Calculated properties

Task: estimate the r2SCAN+rVV10 result for Sn₂Tl₂Se₃ (C2/m, monoclinic).
Answer: mean Bader charge (Tl) 0.47 e, mean Bader charge (Sn) 0.87 e and mean Bader charge (Se) -0.89 e

Q: What does r2SCAN give for Au7Sn (C2/m)?
A: The nearest neighbours (Au–Au) is 2.90 Å and the nearest neighbours (Au–Sn) is 2.94 Å.

Q: What does r2SCAN give for K₂PuB₂O₆ (R3̄m, rhombohedral)?
A: The energy of formation is -2.74 eV/atom.

Task: estimate the r2SCAN result for RhY₃Ge₂ (Pnma, orthorhombic).
Answer: energy of formation -0.99 eV/atom

Q: What does r2SCAN give for BiPt₅Mg (P4/mmm, tetragonal)?
A: The volume is 17.6 Å³/atom.

Task: estimate the r2SCAN result for MoBi₂O₆ (I4̄2m, tetragonal).
Answer: field gradient Vzz (Bi) -8.42 ×10²¹ V/m², field gradient's asymmetry (Bi) 0.54, quadrupole coupling size (Bi) 86.0 MHz, highest NQR line (Bi) 14.0 MHz, field gradient Vzz (Mo) -6.10 ×10²¹ V/m² and field gradient's asymmetry (Mo) 0.00

Q: What does r2SCAN+rVV10 give for Sr₂C₂I (P1̄, triclinic)?
A: The mean interband ε2 from 800 to 2500 nm is 5.5.

Q: What does r2SCAN+rVV10 give for IrI₄ (C2/m, monoclinic)?
A: The nearest neighbours (Ir–I) is 2.66 Å and the nearest neighbours (I–I) is 2.78 Å.

Task: estimate the r2SCAN+rVV10 result for ThK₂Br₂Cl₄ (I4/mmm, tetragonal).
Answer: highest NQR line (Cl) 0.711 MHz

Q: What does r2SCAN+rVV10 give for ThCaCs₂Te₄ (P2/m, monoclinic)?
A: The quadrupole coupling size (Th) is 1007 MHz and the highest NQR line (Th) is 285 MHz.

Q: What does r2SCAN+rVV10 give for ThAuKSe₃ (Cmcm, orthorhombic)?
A: The distance to the next valence band is 0.18 eV.

Q: What does r2SCAN+rVV10 give for Cs2RbRhCl6 (Fm-3m)?
A: The mean Bader basin volume (Cs) is 40.2 Å³, the mean Bader basin volume (Rb) is 24.5 Å³, the mean Bader basin volume (Rh) is 13.0 Å³ and the mean Bader basin volume (Cl) is 31.6 Å³.